Within HSE06, Cd on Ga's site next to Mn on Ga's site in wurtzite GaN (P63mc) (charge +1, spin 1, about Cs symmetry, nucleus: Ga with 4 N at 1.88 to 2.05 Å, 3.26 Å from the atom with the most spin, mean of 2 alike) (remark: the isotropic part lacks core polarization) is found to have an A_iso(⁶⁹Ga) of 24.9 MHz and a ⁶⁹Ga anisotropic hyperfine parameter b (A∥ = a + 2b) of 1.57 MHz.
Interstitial H in θ-Al2O3 (C2/m) (net spin 1 μB at charge 0 and 0 μB at charge -1) was studied in DD-r2SCAN + one-dimensional multiphonon theory with HSE06 coupling (remark: one charge is never the lowest (negative U); such values missed their lab check badly, and real capture can be far faster), where its direct non-radiative multiphonon capture cross-section for electrons at room temperature, defect initially in charge state 0 equals 4.3e-15 cm² and its direct NMP hole capture cross section, 300 K, charge state -1 equals 2.1e-17 cm².